Computed values

monoclinic ordered Ga0.5Al0.5BO3 [C2/c] | r²SCAN | formation enthalpy -2.60 eV/atom
orthorhombic Be2Ge3O8 [Pmn21] | r²SCAN | formation enthalpy -2.14 eV/atom
tetragonal ReOsAl [I4mm] | r²SCAN | formation enthalpy -0.31 eV/atom
Be2PH [R-3m] | r²SCAN | formation enthalpy -0.13 eV/atom
orthorhombic Nb6InSi [Pmna] | r²SCAN | formation enthalpy -0.23 eV/atom
LiAgIn2Te4 [I-4] | r²SCAN | formation enthalpy -0.58 eV/atom
monoclinic Zn8Si18O41(BO3)2 [C2] | r²SCAN | formation enthalpy -2.68 eV/atom
tetragonal Si3C2S2 [P-4m2] | r2SCAN+D4 | formation enthalpy -0.42 eV/atom
TbFe6Ge4 [R-3m] | r²SCAN | formation enthalpy -0.22 eV/atom
monoclinic LaSc3Te6 [C2/m] | HSE06 | formation enthalpy -1.55 eV/atom
trigonal KGa5SnP6 [P3m1] | HSE06 | formation enthalpy -0.46 eV/atom
orthorhombic P [Cmc21] | HSEsol | formation enthalpy 0.01 eV/atom; vs measured: P (red): formation enthalpy -17.6 kJ/mol (298.15 K)
trigonal Co2AlGe2 [P-3m1] | r²SCAN | formation enthalpy -0.18 eV/atom
cubic Sc4P3S [Pm-3m] | r²SCAN | formation enthalpy -1.85 eV/atom
monoclinic Sc27Os9C34 [Cm] | r2SCAN+rVV10 | formation enthalpy -0.55 eV/atom
rhombohedral Sc3Ti4N8 [R-3m] | r²SCAN | formation enthalpy -1.88 eV/atom